Simulation summary

An O atom (bonded to 1 In, 1 Ga and 2 Zn; 2.61 Å from the defect) at an O vacancy (charge +2; the missing O was bonded to 1 In and 2 Ga; nearest metals In at 2.3 Å, Ga at 2.5 Å, Zn at 2.9 Å, Ga at 3.1 Å and Ga at 3.5 Å) in amorphous InGaZnO4 of low density (5.53 g/cm³) was studied in HSE06 on r2SCAN geometries (remark: such values missed their lab check; a learned potential made the glass), where its nuclear quadrupole coupling constant C_Q of ¹⁷O equals 1.82 MHz.